{"formula": "PtNiGe2", "sg": "P21/m, monoclinic", "xc": "MACE-MPA-0 (machine-learned potential)", "ΔEf [eV/atom]": -0.40}
{"formula": "orthorhombic GeS", "xc": "PET-OMat-S (machine-learned potential)", "remark": "doubtful: it includes the strain energy of another functional's geometry", "ΔEf [eV/atom]": -0.26, "lab value": "formation enthalpy = -69 kJ/mol (298 K)"}